formula, symmetry, case, method, remark, surface energy γ [J/m2]
Co2 Ge1 Ni2 Si3(110) slab, "Fmm2, #42", t_film = 4.4 Å, DFT-PBEsol, -, 1.39
Co1 Hf2 N2(001) slab, "I4/mmm, #139", t_film = 17.4 Å, DFT (LDA), doubtful: it includes the strain energy of another functional's geometry, 1.97
Ca1 Pd2 Sc2(100) slab, "P4/mbm, #127", t_film = 3.9 Å, PET-MAD-S 1.6 (machine-learned potential), -, 1.23
Mo3 Sb2 V3(10-10) slab, "R32, #155", t_film = 4.1 Å, DFT (r2SCAN), -, 1.81
Ag1 In2 Sn2(100) slab, "I4mm, #107", t_film = 13.0 Å, DFT-PBEsol, "doubtful: the cell, or its vacuum, may be too small for this result", 0.53
C2 Hf1 Ta1(100) slab, "P4/nmm, #129", t_film = 9.6 Å, HSE03, doubtful: it includes the strain energy of another functional's geometry, 3.64
La2Au2Ga, P4/mbm, "(100) surface, 15.7 Å film", DFT (LDA), doubtful: it includes the strain energy of another functional's geometry, 1.24
Cl5 Cs2 Ir1 O1(001) slab, "Cmcm, #63", t_film = 4.3 Å, SevenNet-0 (machine-learned potential), -, 0.07
Ag1 Au1 Bi1 Se3(010) slab, "P2_1/m, #11", t_film = 8.2 Å, DFT (r2SCAN), doubtful: it includes the strain energy of another functional's geometry, 0.15
fluorite-type RaF2(110) slab, -, t_film = 4.5 Å, r2SCAN+D4+SOC, -, 0.46
Cl6 Cs1 In1 Mn1(11-20) slab, "P312, #149", t_film = 13.1 Å, r2SCAN+rVV10, doubtful: it includes the strain energy of another functional's geometry, 0.24
As2 Ga5 N2 P1(11-20) slab, "R3m, #160", t_film = 3.6 Å, WC, doubtful: it includes the strain energy of another functional's geometry, 0.32
Hf1 Ni1 Pt1 Zn1(100) slab, "I-4m2, #119", t_film = 5.9 Å, PET-OMat-S (machine-learned potential), -, 1.68
TiW3, Fm-3m, "(110) surface, 11.1 Å film", DFT-PBEsol, -, 3.11
Am1 Cl3(0001) slab, "P6_3/m, #176", t_film = 4.1 Å, DFT (r2SCAN), doubtful: it includes the strain energy of another functional's geometry, 0.04
Fe1 N6 Ti5(010) slab, "C2/m, #12", t_film = 4.5 Å, hybrid DFT (HSE06), not the ground state; doubtful: it includes the strain energy of another functional's geometry, 3.33
stannite Cu2HgGeS4(100) slab, "I-42m, #121", t_film = 10.9 Å, r2SCAN+SOC, doubtful: it includes the strain energy of another functional's geometry, 0.73
Mn1 Pt2 Zn8(010) slab, "Immm, #71", t_film = 7.0 Å, hybrid DFT (HSE06), not the ground state; doubtful: it includes the strain energy of another functional's geometry, 0.79
Ni1 Pt1(001) slab, "I4_1/amd, #141", t_film = 3.8 Å, DFT (r2SCAN), -, 2.22
hexagonal VB2(10-11) slab, -, t_film = 15.6 Å, hybrid DFT (HSE06), doubtful: it includes the strain energy of another functional's geometry, 2.22
Al4 Mo1 Ru1(100) slab, "Cmmm, #65", t_film = 4.5 Å, DFT (LDA), doubtful: it includes the strain energy of another functional's geometry, 1.89
NbWB, Cmcm, "(001) surface, 4.7 Å film", PET-OMAD-S (machine-learned potential), -, 3.79
BeZn4S5, R3m, "(11-20) surface, 5.6 Å film", DFT (r2SCAN), -, 0.56
ordered GeS0.5Te0.5(100) slab, "P2_1/m, #11", t_film = 17.3 Å, LAK, doubtful: it includes the strain energy of another functional's geometry, 0.02